{"formula": "MoTiNH", "sg": "R3m", "xc": "PET-OMat-S (machine-learned potential)", "minimum optical phonon frequency ω_min at the Γ point (imaginary modes negative) [cm⁻¹]": 189.6}
{"formula": "Ti5NbN6 (titanium niobium nitride)", "sg": "C2/m", "xc": "GGA-PBEsol", "shortest nearest-neighbor distance [Å]": 2.069}
{"formula": "ordered SnS1.5Se0.5", "sg": "Imm2", "case": "N substituting for S (NS) (site 3 of 3), 1 in 12", "xc": "r2SCAN+rVV10", "cell spin magnetic moment [μ_B]": 1, "largest on-site spin moment [μ_B]": 0.602}
{"formula": "NbTiGeSi3", "sg": "C222", "xc": "GGA-PBE", "V/N [Å³/atom]": 15.0}